Pd5Ag2Si3 (P4/mmm); r2SCAN; theoretical density 8.67 g/cm^3; energy above the convex hull of competing phases 142 meV atom⁻¹; cohesive energy of the solid 4.39 eV/atom; electronic DOS g(EF) 0.28 per eV per atom
orthorhombic CoGeMoSe₆ (#29); r2SCAN+rVV10; theoretical density 5.54 g/cm^3; energy above the convex hull of competing phases 102 meV atom⁻¹; cohesive energy of the solid 3.84 eV/atom; electronic DOS g(EF) 0.10 per eV per atom
HfWO4 (P-421m); r2SCAN; theoretical density 9.92 g/cm^3; energy above the convex hull of competing phases 57 meV atom⁻¹; cohesive energy of the solid 7.18 eV/atom; electronic DOS g(EF) 0.06 per eV per atom
monoclinic V-Al-Bi compound V₃AlBi (#6); r2SCAN+rVV10; theoretical density 7.29 g/cm^3; energy above the convex hull of competing phases 75 meV atom⁻¹; cohesive energy of the solid 4.36 eV/atom; electronic DOS g(EF) 0.23 per eV per atom
Ga2TeF4 (Pc); r2SCAN+rVV10; theoretical density 4.95 g/cm^3; energy above the convex hull of competing phases 45 meV atom⁻¹
tetragonal Ta₄CrSi₃ (tantalum chromium silicide) (#140); r2SCAN; theoretical density 11.83 g/cm^3; energy above the convex hull of competing phases -1 meV atom⁻¹; cohesive energy of the solid 6.75 eV/atom; electronic DOS g(EF) 0.27 per eV per atom
GeS2 (Pnma); r2SCAN+rVV10; theoretical density 3.28 g/cm^3; cohesive energy of the solid 3.78 eV/atom [lab value: GeS2 (orthorhombic, Fdd2): density 3.01 g/cm³; GeS2 (phase not stated): cohesive energy 3.63 eV per atom (heats of formation)]
trigonal GaHfN (gallium hafnium nitride) (#156); r2SCAN; theoretical density 10.11 g/cm^3; energy above the convex hull of competing phases 237 meV atom⁻¹; cohesive energy of the solid 5.71 eV/atom; electronic DOS g(EF) 0.24 per eV per atom